DFT results

Calculations on an I atom (bonded to 2 Ni of the surface) of reacted TiI4 (split into I2Ti (on Ni and Si), I (on Si) and I (on Ni)) on bare NiSi(010), in the setting Pnma, whose b is the shortest axis (coverage 0.89 per nm²) with PBEsol ΔSCF on r2SCAN+rVV10 geometries (remark: not checked against measurements; the thin slab distorts; the surface is metastable, as it has a lower form; other products may be lower) yield a core-level I 3d5/2 binding-energy shift (relative to I bonded to Ti in gaseous titanium tetraiodide, after adding the adsorbate-free surface's work function) of -2.41 eV.